First-principles data

[r²SCAN+rVV10] BiCrBPTe6 (space group R-3): computed band gap = 0.72 eV
[DFT-r2SCAN] Na2BaMgI6 (space group P21): density = 4.21 g/cm³, energy above competing phases = 31 meV/atom, cohesive energy = 2.90 eV/atom
[DFT-r2SCAN] In3Ge2 (space group P21/m): net moment = 0.00 μB per atom
[DFT-r2SCAN] Ti3NbMn6Al2 (space group P3m1), (20-21) surface: surface energy = 2.16 J/m²
[r²SCAN+rVV10] C5HB2N2 (space group R-3m): net moment = 0.00 μB per atom
[r²SCAN+rVV10] InNbTe3 (space group P4/nmm) (remark: the magnetic order is undecided): largest atomic moment = 0.41 μB, magnetisation = 0.00 T, size of the spin polarisation at Fermi level = 0.00 %, lead of parallel spins over the best other order = -3 meV per magnetic atom
[DFT-r2SCAN] SrSiF6 (space group R-3m): density = 4.10 g/cm³, energy above competing phases = -105 meV/atom, cohesive energy = 5.25 eV/atom
[r²SCAN+rVV10] Pt3InAs5 (space group P212121): density = 10.55 g/cm³, energy above competing phases = 133 meV/atom, cohesive energy = 4.50 eV/atom, states at Fermi level = 0.27 per eV per atom